compound; symmetry; case; theory; remark; E_vac − E_CBM [eV]
ordered Ge0.5Si0.5S2(101) slab; No. 82; half a plane of S termination above S and Ge, from the bulk band edges; HSE; -; 3.66
MgGeP2; I-42d; (110) surface, ending in P over MgGe, from the bulk band edges; HSE; -; 3.66
double perovskite BYNO(100) slab; -; YNbO4 termination above O, from the bulk band edges; HSE; -; 1.59
UPr2Se5(100) slab; No. 62; half a plane of Se termination above U, from the bulk band edges; r2SCAN+rVV10; 4f levels left out; 4.10